With HSE, we obtain for Be on Si's site next to Sc on Si's site in 4H-SiC [P63mc] (4H polytype, charge 0, spin 1/2, on the quasi-cubic site of Si and the quasi-cubic site of Si, about C1 symmetry, nucleus: Sc with 5 C at 2.12 to 2.91 Å, part of the defect, 3.79 Å from the atom with the most spin) (remark: transition-metal guests' couplings missed their lab check) a principal ⁴⁵Sc hyperfine value (smallest in size) of 6.62 MHz, a principal ⁴⁵Sc hyperfine value (middle in size) of 7.60 MHz, a principal ⁴⁵Sc hyperfine value (largest in size) of 39.3 MHz and a core-polarization part of the isotropic ⁴⁵Sc hyperfine coupling of -2.89 MHz.